Formula  Space group  Case  Functional  Remark  ΔE_f relative to the most stable O site (Lu-rich limit set by E_f = 0 for a native defect) [eV]  ΔE_f relative to the most stable O site (Si-rich limit set by E_f = 0 for a native defect) [eV]  Formation energy relative to the most stable O site, at the midpoint of the chemical potential range [eV]
LuSi  Cmcm  vacancy–O complex (Vac_Lu–Oᵢ)  RPBE  not checked against measurements; probably only metastable against splitting into two defects  4.87  0.83  2.37